compound, symmetry, case, functional, result
orthorhombic Gd2Ir3Al9, Cmcm, "(100) facet, GdIrAl2-terminated, with Al beneath", r²SCAN, E_vac − EF 4.14 eV
BiMnO(PO4), P21/c, "(10-1) surface, ending in O over O, O and BiMn", r²SCAN+U, energy separation of unfilled surface states below the conduction-band bottom 0.39 eV; directionally averaged tensile surface stress 1.1 N/m
orthorhombic MgHg2Se3, Imm2, "La_{Hg}, Δμ at the growth limit of lowest defect ΔHf", r²SCAN+rVV10 with HSE06 band edges, "E_f(q = +1, EF = E_VBM) 0.49 eV; E_f(q = 0, EF = E_VBM) 1.45 eV"
monoclinic Cu2Ga2Se3S, C2, Si_{Ga}, DD-RSH-CAM, transition level ε(+1/0) measured from the VBM 2.06 eV; transition level ε(+1/0) measured down from the CBM 0.01 eV